Formula & Space group & Case & Functional & Remark & Result & experiment \\
\hline
VW$_4$Ge$_2$Si$_8$ & Fmm2 & neutral Ge-on-W antisite (next to 3 Ge and 7 Si), 45-atom cell, μ$_i$ = μ$_i$(pure element) & DFT-PBEsol & - & E$_{form}$ 4.11 eV & - \\
Ru$_{12}$Al$_2$Ga & I4/m & - & DFT (LDA) & - & density of states within about 0.4 eV of the Fermi energy 1.180 states/eV per atom & - \\
TaPt2Pd & Pmmn & - & HISS & - & density of states within about 0.2 eV of the Fermi energy 0.293 states/eV per atom & - \\
Fr$_2$PdBr$_6$(1 1 1) & Fm-3m & 18.6 Å thick film & DFT (r2SCAN) & - & ionisation energy 6.32 eV & - \\
marcasite-type NiSe2 & Pnnm & (100) surface, 7.3 Å film & DFT (r2SCAN) & - & E$_{vac}$ − E$_F$ 5.03 eV & - \\
Ca$_2$CuFeO$_3$Se(1 0 0) & P4/nmm & 9.5 Å thick film & hybrid DFT (HSE06) & doubtful: it includes the strain energy of another functional's geometry & E$_{surf}$ 0.84 J m-2 & - \\
GdPd$_2$O$_4$ & I4$_1$/a & - & PBEsol+DMFT & - & maximum long-time d-shell magnetic moment in the paramagnetic phase 0.058 μB; instantaneous d-shell moment (maximum over sites) 1.034 μB & - \\
Pt$_5$Ni$_4$Cu & P4/mmm & - & EAM (force field) & - & VRH shear modulus G 56.50 GPa; Hill Young's modulus E$_H$ 155.6 GPa; elastic constant C$_{11}$ 297.5 GPa; elastic constant C$_{12}$ 151.1 GPa; elastic constant C$_{13}$ 191.9 GPa; elastic constant C$_{33}$ 235.7 GPa & - \\
Ba3ZrRu2O9 & P63/mmc & Cl substituting for O (next to 2 Ru), 1 in 18 & HSEsol & doubtful: the cells may differ in a second way, such as a distortion that only some of them made, so their differences needn't come from the stated change & density of states within about 0.4 eV of the Fermi energy 0.146 states/eV per atom & - \\
Sc$_4$SbTe$_3$ & I4/mmm & - & r²SCAN-L & doubtful: it includes the strain energy of another functional's geometry & ΔE$_f$ -1.18 eV per atom & - \\
HfMnAu$_4$(1 1 0) & P4/mmm & 9.8 Å thick film & hybrid DFT (HSE06) & doubtful: it includes the strain energy of another functional's geometry & E$_{surf}$ 1.15 J m-2 & - \\
ScBi2SbTe6 & Pm & sheet, 1 layer & r²SCAN+rVV10 & doubtful & electron affinity (EA) 4.44 eV & - \\
Na$_3$LaCl$_6$ & R-3 & - & SevenNet-0+D3(BJ) (machine-learned potential) & without LO-TO splitting & top zone-centre optical mode 247 cm^-1 & - \\
Be$_2$Zn$_3$SSe$_4$ & Imm2 & - & PET-OMat-S (machine-learned potential) & - & VRH shear modulus G 36.72 GPa; Hill Young's modulus E$_H$ 92.65 GPa; ω$_{max}$(Γ) of the simulation cell 517.0 cm^-1; ν$_{VRH}$ 0.262; longitudinal wave speed c$_L$ in a polycrystal 4.974 km s⁻¹; aggregate shear-wave velocity V$_S$ 2.826 km s⁻¹ & - \\
Ti$_3$Se(0 1 0) & Cmcm & 4.7 Å thick film & DFT (LDA) & - & E$_{vac}$ − E$_F$ 4.02 eV & - \\
Li2NbF6 & P-31m & - & DFT (r2SCAN) & - & lattice constant a 4.913 angstrom; unit-cell parameter c 4.602 angstrom; mass per unit volume 3.812 g/cc; mean NN distance 1.992 angstrom; shortest nearest-neighbor distance 1.990 angstrom & a = 4.963, c = 4.617 Å (Li2ZrF6 type, powder, X-ray diffraction) \\
Co$_4$Ni$_2$Zn$_2$C & P4/mmm & - & SevenNet-0 (machine-learned potential) & - & average volume per atom 11.1 Å^3/atom & - \\
BaMgIn3 & I-4m2 & (100) surface, 9.5 Å film & DFT (r2SCAN) & - & E$_{vac}$ − E$_F$ 3.53 eV & - \\
BaV$_2$P$_2$ & I4/mmm & S at the P position, substituted fraction x = 1/10 & hybrid DFT (HSE06) & doubtful: it includes the strain energy of another functional's geometry & ΔE$_{sub}$ -0.82 eV & - \\
CaPtCuGa$_2$(1 0 0) & P4/nmm & 6.4 Å thick film & DFT (r2SCAN) & - & E$_{surf}$ 1.10 J m-2 & - \\
PbAt$_2$ & R-3m & nanosheet, 3 ML & r²SCAN+rVV10 & - & mean NN distance 3.317 angstrom; thickness d from the bottommost to the topmost atom 18.55 angstrom; mean layer spacing 7.300 angstrom & - \\
La2YRhPd2Sn3 & Amm2 & (010) surface, 6.5 Å film & r²SCAN+SOC & doubtful: it includes the strain energy of another functional's geometry & E$_{surf}$ 1.15 J m-2 & - \\
ZrRuIrAl & F-43m & neutral Al vacancy, 32-atom cell & DFT-PBEsol & - & theoretical electronic gap between occupied and empty levels 0.000 eV & - \\
FePdNi$_3$ & P-1 & - & PBEsol+DMFT & - & maximum long-time d-shell magnetic moment in the paramagnetic phase 2.639 μB; instantaneous d-shell moment (maximum over sites) 2.832 μB & - \\